The band of the C-H stretch of CH3 bonded to three Ru (one mode per cell) at the reacting site after the step AlMe2(OiPr) → AlMe(OiPr)* + Me* on bare (0001)-oriented Ru (cell area 1.0 nm²) was studied in rev-vdW-DF2 (remark: not checked against measurements; the product may have lower forms), where its absolute IR intensity A per cell (E-field perpendicular to the surface) equals 0.0 km/mol.